amorphous InGaZnO4 (a-InGaZnO4), O atom (neighbours Zn at 1.97 Å (which has 4 O), Zn at 2.04 Å (3 O), Zn at 2.07 Å (4 O), In at 2.13 Å (5 O); 2.78 Å from the defect) at an O vacancy (charge 0; the missing O was bonded to 1 Ga and 2 Zn; nearest metals Zn at 1.6 Å, Ga at 1.7 Å, Zn at 1.8 Å, Zn at 2.7 Å and Zn at 3.3 Å), 1 eV line broadening, absolute energy scale set by the measured peak of ZnO / r2SCAN with a full core hole (remark: not checked against measurements; a learned potential made the glass) / O K-edge absorption cross section at the 1st of 5 peaks: 1.05 Mb / O K-edge absorption cross section at the 2nd of 5 peaks: 1.05 Mb / oxygen K-edge X-ray absorption cross section at peak 3 of 5: 0.86 Mb / O K-edge absorption cross section at the 4th of 5 peaks: 0.44 Mb / O K-edge absorption cross section at the 5th of 5 peaks: 0.43 Mb